Compound, Space group, Theory, Density of states within about 0.2 eV of the Fermi level [states/eV per atom], Spin polarisation near the Fermi level [%], Largest spin moment on one atom [μB]
orthorhombic FeCoB, Ima2, PW91, 0.722, -23.44, 1.960